Simulation summary

formula	space group	functional	GaAlP2–GaAlAs2 mixing energy (P-4m2 endmembers as reference) [meV per atom]
Al1 As1 Ga1 P1	I212121, No. 24	GFN1-xTB (tight binding)	-26.94